First-principles data

1. GaN, pair made of an interstitial hydrogen atom and phosphorus substituting for nitrogen (H_i–P_N), charge 0, spin 1/2, about Cs symmetry, nucleus: Ga with 3 N at 1.93 to 1.94 Å and 1 P at 2.27 Å, 3.95 Å from the atom with the most spin: HSE06 (remark: this charge is never the stable one; the isotropic part lacks core polarization) gallium-69 hyperfine parameter along the principal axis of weakest coupling 623 MHz, gallium-69 hyperfine parameter along the principal axis of second-strongest coupling 623 MHz, ⁶⁹Ga principal hyperfine coupling constant (largest in magnitude) 767 MHz
2. monoclinic Ga2O3, vacancy on the gallium sublattice (VGa), charge -2, spin 1/2, on the Ga site with 4 O at a mean 1.84 Å, about Cs symmetry, nucleus: Ga with 6 O at 1.91 to 2.11 Å, 1.98 Å from the atom with the most spin, mean of 2 alike: HSE06 (remark: the state is in doubt; the isotropic part lacks core polarization) gallium-69 hyperfine parameter along the principal axis of weakest coupling -83.0 MHz, gallium-69 hyperfine parameter along the principal axis of second-strongest coupling -83.5 MHz, ⁶⁹Ga principal hyperfine coupling constant (largest in magnitude) -85.3 MHz